Crystal  Symmetry  Method  Result
Mg4MnTe4Se  #82  r2SCAN+rVV10  mean onsite force constant of the magnesium atoms 83 N/m; mean onsite force constant of the manganese atoms 92 N/m; mean onsite force constant of the tellurium atoms 97 N/m; mean onsite force constant of the selenium atoms 105 N/m
LiB6C  #38  DFT-r2SCAN  mean onsite force constant of the lithium atoms 70 N/m; mean onsite force constant of the boron atoms 370 N/m; mean onsite force constant of the carbon atoms 612 N/m
Ca3SiO5  #186  DFT-r2SCAN  mean onsite force constant of the calcium atoms 145 N/m; mean onsite force constant of the silicon atoms 718 N/m; mean onsite force constant of the oxygen atoms 237 N/m
Ag2GaAlSe4  #82  r2SCAN+rVV10  mean onsite force constant of the silver atoms 50 N/m; mean onsite force constant of the gallium atoms 156 N/m; mean onsite force constant of the aluminum atoms 170 N/m; mean onsite force constant of the selenium atoms 138 N/m
Na3AlP2  Ibam  DFT-r2SCAN  mean onsite force constant of the sodium atoms 36 N/m; mean onsite force constant of the aluminum atoms 153 N/m; mean onsite force constant of the phosphorus atoms 115 N/m
Cs4TeSe  #123  r2SCAN+rVV10  mean onsite force constant of the cesium atoms 24 N/m; mean onsite force constant of the tellurium atoms 39 N/m; mean onsite force constant of the selenium atoms 34 N/m
Ca4Hf4O11  Pm  DFT-r2SCAN  mean onsite force constant of the calcium atoms 111 N/m; mean onsite force constant of the hafnium atoms 352 N/m; mean onsite force constant of the oxygen atoms 181 N/m
SrZrO3  Pnma  DFT-r2SCAN  mean onsite force constant of the strontium atoms 106 N/m; mean onsite force constant of the zirconium atoms 353 N/m; mean onsite force constant of the oxygen atoms 166 N/m
Hg2ZnSe3  #9  r2SCAN+rVV10  mean onsite force constant of the mercury atoms 69 N/m; mean onsite force constant of the zinc atoms 94 N/m; mean onsite force constant of the selenium atoms 120 N/m
MgGaAlO4  #91  DFT-r2SCAN  mean onsite force constant of the magnesium atoms 228 N/m; mean onsite force constant of the gallium atoms 341 N/m; mean onsite force constant of the aluminum atoms 328 N/m; mean onsite force constant of the oxygen atoms 267 N/m
monoclinic K2TeBr6  -  r2SCAN+rVV10  mean onsite force constant of the potassium atoms 22 N/m; mean onsite force constant of the tellurium atoms 180 N/m; mean onsite force constant of the bromine atoms 49 N/m
Li2TeO3  C2/c  r2SCAN+rVV10  mean onsite force constant of the lithium atoms 81 N/m; mean onsite force constant of the tellurium atoms 547 N/m; mean onsite force constant of the oxygen atoms 220 N/m